At the LAK on r2SCAN geometries level, an O atom (bonded to 1 In, 1 Ga and 1 Zn; 2.65 Å from the defect) at interstitial H (charge -1; as H on metal; nearest metals Zn at 1.6 Å, Ga at 1.8 Å, In at 3.0 Å, In at 3.2 Å and Zn at 3.3 Å) in amorphous In-Ga-Zn-O (In:Ga:Zn = 2:1:1) (remark: such values missed their lab check; a learned potential made the glass; usually not the lowest form at this charge) shows an oxygen-17 quadrupolar coupling C_Q of 4.58 MHz.
At the LAK on r2SCAN geometries level, an O atom (bonded to 2 In, 1 Ga and 1 Zn at 1.92 to 2.21 Å) in amorphous In-Ga-Zn-O (In:Ga:Zn = 5:1:3) (quenched structure 4, no defects) (remark: such values missed their lab check; a learned potential made the glass) shows an oxygen-17 quadrupolar coupling C_Q of 1.50 MHz.
According to HSE06 on r2SCAN geometries, an O atom (bonded to 2 In, 1 Ga and 1 Zn at 1.85 to 2.36 Å) in a-InGaZnO4 model prepared by cooling at 270 K/ps (quenched structure 7, no defects) (remark: such values missed their lab check; a learned potential made the glass; the sign means little, as η is near 1) has an oxygen-17 quadrupolar coupling C_Q of -2.57 MHz.
At the LAK on r2SCAN geometries level, an O atom (bonded to 3 In and 1 Zn; 2.90 Å from the defect) at interstitial H (charge -1; as a hydroxyl; nearest metals Zn at 2.3 Å, Zn at 2.5 Å, In at 2.8 Å, In at 2.8 Å and Zn at 2.9 Å) in amorphous In-Ga-Zn oxide (In:Ga:Zn = 3:1:2) (remark: such values missed their lab check; a learned potential made the glass; it may ionize in a larger cell; metals trap two of the electrons, and in HSE06 such forms are almost never as stable as charge +1; the sign means little, as η is near 1) shows an oxygen-17 quadrupolar coupling C_Q of 2.77 MHz.
According to r2SCAN, an O atom (of a hydroxyl; neighbours Ga at 1.88 Å (which has 4 O), Ga at 1.96 Å (4 O); H at 0.991 Å; 0.99 Å from the defect) at interstitial H (charge +1; as a hydroxyl; nearest metals Ga at 2.4 Å, Ga at 2.4 Å, In at 2.9 Å, In at 3.1 Å and Ga at 3.1 Å) in amorphous In-Ga-Zn oxide (In:Ga:Zn = 2:2:1) (remark: such values missed their lab check; a learned potential made the glass) has an oxygen-17 quadrupolar coupling C_Q of 6.73 MHz and a η (EFG) of 0.69.
At the LAK on r2SCAN geometries level, an O atom (bonded to 1 Ga and 3 Zn at 1.87 to 2.11 Å) in amorphous In-Ga-Zn-O (In:Ga:Zn = 1:3:6) (quenched structure 4, no defects) (remark: such values missed their lab check; a learned potential made the glass) shows an oxygen-17 quadrupolar coupling C_Q of -3.07 MHz.
At the LAK on r2SCAN geometries level, an O atom (of a hydroxyl; neighbours Ga at 1.91 Å (which has 4 O), Ga at 1.95 Å (5 O); H at 1.016 Å; 1.02 Å from the defect) at interstitial H (charge +1; as a hydroxyl; nearest metals Ga at 2.3 Å, Ga at 2.5 Å, In at 2.7 Å, In at 3.1 Å and In at 3.3 Å) in a-In-Ga-O (cation ratio In:Ga = 2:1) (remark: such values missed their lab check; a learned potential made the glass; includes a lasting rearrangement of the glass) shows an oxygen-17 quadrupolar coupling C_Q of 4.98 MHz and a η (EFG) of 0.52.
According to LAK on r2SCAN geometries, an O atom (bonded to 3 In; 2.76 Å from the defect) at interstitial H (charge -1; as H on metal; nearest metals In at 1.8 Å, In at 2.1 Å, Zn at 2.5 Å, Ga at 2.5 Å and Zn at 3.2 Å) in amorphous In-Ga-Zn oxide (In:Ga:Zn = 4:2:3) (remark: such values missed their lab check; a learned potential made the glass; usually not the lowest form at this charge) has an oxygen-17 quadrupolar coupling C_Q of 4.19 MHz.
According to LAK on r2SCAN geometries, an O atom (bonded to 2 In and 1 Ga; 2.99 Å from the defect) at an O vacancy holding one H (charge +1; as H on metal; the missing O was bonded to 1 In, 1 Ga and 2 Zn; nearest metals Zn at 1.6 Å, In at 2.0 Å, Ga at 2.5 Å, Zn at 3.1 Å and Zn at 3.3 Å) in amorphous In-Ga-Zn-O (In:Ga:Zn = 1:1:2) (remark: such values missed their lab check; a learned potential made the glass; includes a lasting rearrangement of the glass) has an oxygen-17 quadrupolar coupling C_Q of 4.49 MHz.
According to r2SCAN, an O atom (neighbours Ga at 1.81 Å (which has 4 O), Ga at 1.92 Å (4 O), Ga at 1.94 Å (5 O); H at 2.26 Å; 2.26 Å from the defect) at an O vacancy holding one H (charge -1; as H on metal; the missing O was bonded to 3 Ga; nearest metals Ga at 1.3 Å, Ga at 1.8 Å, Ga at 2.5 Å, Ga at 3.0 Å and Ga at 3.1 Å) in Ga2O3 (amorphous) (remark: such values missed their lab check; a learned potential made the glass; metals trap two of the electrons, and in HSE06 such forms are almost never as stable as charge +1; the sign means little, as η is near 1) has an oxygen-17 quadrupolar coupling C_Q of -5.01 MHz and a η (EFG) of 0.97.
At the HSE06 on r2SCAN geometries level, an O atom (neighbours In at 2.13 Å (which has 4 O), In at 2.25 Å (5 O), In at 2.27 Å (5 O), In at 2.39 Å (6 O), In at 2.63 Å (4 O); 3.08 Å from the defect) at an O vacancy holding one H (charge -1; as H on metal; the missing O was bonded to 2 In and 1 Zn; nearest metals In at 2.0 Å, Zn at 2.3 Å, In at 2.5 Å, Ga at 2.8 Å and Ga at 3.4 Å) in amorphous In-Ga-Zn-O (In:Ga:Zn = 3:2:1) (remark: such values missed their lab check; a learned potential made the glass; it may ionize in a larger cell; metals trap two of the electrons, and in HSE06 such forms are almost never as stable as charge +1; the sign means little, as η is near 1) shows an oxygen-17 quadrupolar coupling C_Q of -3.21 MHz and a η (EFG) of 0.99.
According to r2SCAN, an O atom (neighbours In at 2.09 Å (which has 4 O), In at 2.18 Å (5 O), In at 2.21 Å (6 O), In at 2.26 Å (5 O); 2.44 Å from the defect) at an O vacancy holding one H (charge +1; as H on metal; the missing O was bonded to 4 In; nearest metals In at 2.1 Å, In at 2.2 Å, In at 2.6 Å, In at 3.0 Å and In at 3.5 Å) in a-In-Zn-O (cation ratio In:Zn = 2:1) (remark: such values missed their lab check; a learned potential made the glass) has an oxygen-17 quadrupolar coupling C_Q of -2.12 MHz and a η (EFG) of 0.76.